DFT results

Within PBEsol ΔSCF on r2SCAN+rVV10 geometries, a surface Mo atom (bonded to H and 10 Mo, and to C of the adsorbate; level with the adsorbate-free surface's top heavy atom; one of 2 alike) beside intact adsorbed (2,4-dimethylpentadienyl)(ethylcyclopentadienyl)ruthenium on bare (110)-oriented molybdenum surface (adsorbed at an areal density of 0.89/nm²) (remark: its lab check passed, but had no case like this; partly dissociated, with a bond stretched by over 18%) is found to have a Mo 3d5/2 BE (vs. EF, one-point calibration to experiment) of 227.77 eV and a Mo 3d5/2 BE shift from the substrate signal of -0.13 eV.